First-principles data

| Compound | Case | Method | Remark | Fermi contact term of the ⁶⁹Ga nucleus [MHz] | ⁶⁹Ga principal hyperfine coupling (smallest in magnitude) [MHz] | Principal ⁶⁹Ga HFCC (middle in magnitude) [MHz] | Largest-magnitude principal value of the ⁶⁹Ga hyperfine tensor [MHz] |
|---|---|---|---|---|---|---|---|
| amorphous Ga2O3 | Ga atom (neighbours O at 1.90, 1.91 and 1.91 Å; H at 2.13 Å; nearest metal Ga at 2.96 Å; 1.97 Å from the defect) with the most spin in its sphere at an O vacancy holding one H (charge 0; as H on metal; the missing O was bonded to 3 Ga; nearest metals Ga at 1.8 Å, Ga at 2.0 Å, Ga at 2.2 Å, Ga at 3.2 Å and Ga at 3.3 Å) | DFT (r2SCAN) | not checked against measurements; a learned potential made the glass; this method's Ga and In couplings were 30 to 70% too small in two measured radicals; the isotropic part lacks core polarization; this form is never the stable one in HSE06 | 4523 | 4452 | 4452 | 4665 |
| amorphous InGaZnO4 (cooled at 270 K/ps) | Ga atom (neighbours O at 1.87, 1.90 and 1.91 Å; nearest metal Zn at 2.81 Å; 1.32 Å from the defect) with the most spin in its sphere at an O vacancy (charge +1; the missing O was bonded to 2 In and 1 Ga; nearest metals Ga at 1.3 Å, In at 2.3 Å, In at 3.0 Å, Zn at 3.1 Å and Zn at 3.6 Å) | HSE06 on r²SCAN geometries | not checked against measurements; a learned potential made the glass; it may ionize in a larger cell; this method's Ga and In couplings were 30 to 70% too small in two measured radicals; the isotropic part lacks core polarization; this form is never the stable one in HSE06 | 3028 | 2957 | 2960 | 3167 |
| amorphous Ga-Zn oxide (Ga:Zn = 5:1) | Ga atom (neighbours O at 1.85, 1.87, 1.87 and 1.91 Å; H at 2.02 Å; nearest metal Ga at 3.07 Å; 2.02 Å from the defect) at interstitial H (charge 0; as H on metal; nearest metals Ga at 2.0 Å, Ga at 2.4 Å, Ga at 2.9 Å, Ga at 3.0 Å and Ga at 3.0 Å) | LAK on r²SCAN geometries | a learned potential made the glass; the isotropic part lacks core polarization; this form is never the stable one in HSE06 | -72.4 | -46.0 | -84.7 | -86.6 |